Calculated properties

crystal	symmetry	system	functional	result
ordered Ga0.75Al0.25As0.25Sb0.75	No. 160	v_Ga⁰ center (site 2 of 3), 32-atom supercell, -1.5% in-plane biaxial strain, (0001)-oriented in the ordered crystal's frame, pure-element reservoirs	PET-MAD-S 1.6 (machine-learned potential)	formation energy 2.00 eV
B2PN	P-4m2	-	PBEsol	volume 8.6 Å³ per atom
ordered InSe0.5S0.5	No. 164	sheet, 4-layer	PBE+D3(BJ)	mean distance to the nearest neighbour 2.598 Å; height between the outermost atoms 29.85 Å; mean spacing of the layers 8.162 Å
TaAl	No. 187	(11-20) slab, 5.9 Å thick film	r2SCAN	density of states within about 0.2 eV of the Fermi level 0.639 states/eV per atom